Simulation summary

## amorphous InGaZnO4, O atom (bonded to 1 In, 1 Ga and 2 Zn; 3.16 Å from the defect) at interstitial H (charge +1; as a hydroxyl; nearest metals Ga at 2.4 Å, Ga at 2.5 Å, Zn at 2.7 Å, Ga at 3.0 Å and Ga at 3.1 Å)
LAK on r2SCAN geometries results
remark: such values missed their lab check; a learned potential made the glass
¹⁷O quadrupole coupling constant (C_Q): 2.65 MHz